| Crystal | Symmetry | expt. | Theory | Remark | Ratio of bulk to shear moduli (K/G) | Longitudinal speed of sound [km s⁻¹] | vt [km s⁻¹] | Average sound speed v_avg [km s⁻¹] | Debye temperature (ΘD) [K] | Glass limit of κ_lat [W/m-K] |
|---|---|---|---|---|---|---|---|---|---|---|
| Sr2Co4GaSi3 | P4mm, #99 | - | r2SCAN | metallic, and in good metals electrons carry most of the heat | 1.30 | 5.35 | 3.30 | 3.64 | 423 | 1.0 |
| Ni3Ti-type TiPt3 | - | - | r2SCAN | metallic, and in good metals electrons carry most of the heat | 2.28 | 4.85 | 2.55 | 2.85 | 344 | 0.91 |
| HfPt5Au2 | I4/mmm, #139 | - | r2SCAN | metallic, and in good metals electrons carry most of the heat | 3.45 | 3.88 | 1.77 | 2.00 | 235 | 0.64 |
| C26H38CuN4O8 | P1, #1 | - | r2SCAN+rVV10 | - | 2.75 | 3.78 | 1.87 | 2.10 | 302 | 0.98 |
| Sr3BiO3Cl3 | Pnma, #62 | - | r2SCAN | - | 2.26 | 3.49 | 1.84 | 2.05 | 217 | 0.50 |
| C6H6N2O2 | P21/c | - | r2SCAN+rVV10 | - | 2.20 | 4.84 | 2.58 | 2.88 | 413 | 1.3 |
| BaLaAuSi3 | Fmmm | - | r2SCAN | metallic, and in good metals electrons carry most of the heat | 1.55 | 4.69 | 2.77 | 3.06 | 316 | 0.68 |
| Ba2Ca2Bi2O | I4/mmm, #139 | - | r2SCAN+rVV10 | - | 1.53 | 3.62 | 2.14 | 2.37 | 225 | 0.45 |
| Sc3TiNi8 | R3m, #160 | - | r2SCAN | metallic, and in good metals electrons carry most of the heat | 2.11 | 6.27 | 3.38 | 3.77 | 476 | 1.3 |
| Sr3Nb2MoO9 | P-3m1 | - | r2SCAN+U | metallic, and in good metals electrons carry most of the heat | 2.05 | 7.12 | 3.87 | 4.32 | 544 | 1.5 |
| Ca4RhAu2 | R-3m, #166 | - | r2SCAN | metallic, and in good metals electrons carry most of the heat | 2.17 | 3.52 | 1.88 | 2.10 | 213 | 0.47 |
| BaCu4P10 | R3m, #160 | - | r2SCAN | - | 1.75 | 5.99 | 3.41 | 3.79 | 423 | 1.0 |
| Sr2Mg3Ga | R-3m, #166 | - | r2SCAN | metallic, and in good metals electrons carry most of the heat | 1.49 | 4.35 | 2.59 | 2.87 | 279 | 0.57 |
| BaAg2VSeS3 | P1, #1 | - | r2SCAN | - | 2.45 | 3.41 | 1.75 | 1.96 | 202 | 0.46 |
| BaLa4Si3O13 | P6_3, #173 | - | r2SCAN | - | 2.26 | 5.98 | 3.16 | 3.53 | 431 | 1.2 |
| Sc2Rh2Ga | Immm, #71 | - | r2SCAN | metallic, and in good metals electrons carry most of the heat | 3.55 | 5.15 | 2.33 | 2.63 | 302 | 0.81 |
| Y2Cu4AuGa3 | P-4m2, #115 | - | r2SCAN | metallic, and in good metals electrons carry most of the heat | 3.91 | 4.22 | 1.84 | 2.08 | 240 | 0.66 |
| C9H11ClCuN6 | Pmn21 | - | r2SCAN+rVV10 | - | 2.38 | 3.97 | 2.06 | 2.31 | 316 | 0.95 |
| Hf2ZrGeO8 | I-42m, #121 | - | r2SCAN | - | 5.01 | 5.86 | 2.33 | 2.64 | 355 | 1.2 |
| Ti2Pt2GaBi | I-42d, #122 | - | r2SCAN | - | 2.64 | 4.39 | 2.20 | 2.47 | 273 | 0.68 |
| V2WGe6 | C222 | - | r2SCAN | metallic, and in good metals electrons carry most of the heat | 1.27 | 5.85 | 3.62 | 4.00 | 485 | 1.2 |
| ScAuSi | P-6m2, #187 | - | r2SCAN | metallic, and in good metals electrons carry most of the heat | 1.68 | 5.14 | 2.96 | 3.29 | 376 | 0.91 |
| Zr12AgAl3 | P4/mmm, #123 | - | r2SCAN | metallic, and in good metals electrons carry most of the heat | 2.09 | 5.13 | 2.77 | 3.09 | 333 | 0.78 |
| W4Mo5Cr | P4/mmm, #123 | - | r2SCAN | metallic, and in good metals electrons carry most of the heat | 2.16 | 5.85 | 3.13 | 3.50 | 419 | 1.1 |
| SrCaAuP | F-43m, #216 | - | r2SCAN | - | 1.99 | 3.86 | 2.12 | 2.36 | 242 | 0.53 |
| ZrPd6Al | P4/mmm | - | r2SCAN | metallic, and in good metals electrons carry most of the heat | 2.49 | 5.23 | 2.67 | 2.99 | 359 | 0.96 |
| PdCuZn2 | P4/mmm, #123 | - | r2SCAN | metallic, and in good metals electrons carry most of the heat | 3.45 | 4.64 | 2.12 | 2.39 | 301 | 0.88 |
| Bi2Ti2O7 | Fd-3m | - | r2SCAN | - | 2.34 | 6.29 | 3.28 | 3.67 | 471 | 1.3 |
| Y6IrSb2 | P-62m, #189 | - | r2SCAN+rVV10 | metallic, and in good metals electrons carry most of the heat | 2.08 | 4.22 | 2.28 | 2.55 | 253 | 0.54 |
| Zr3Ag4 | I4/mmm | - | r2SCAN | metallic, and in good metals electrons carry most of the heat | 2.45 | 4.61 | 2.37 | 2.65 | 293 | 0.72 |
| ferroelectric LiNbO3 | R3c | longitudinal speed of sound = 7.4 km/s, transverse speed of sound = 3600 m/s, or 3.6 km/s (single crystal, quasi-shear wave, about 5 deg from Z axis in Y-Z plane), Debye temperature = 583 K (4 to 10 K, calorimetric, niobium-rich crystal, heat capacity) | r2SCAN | - | 1.74 | 6.66 | 3.80 | 4.23 | 573 | 1.6 |
| CeP5 | P2_1/m, #11 | - | r2SCAN | - | 1.43 | 4.46 | 2.68 | 2.96 | 319 | 0.71 |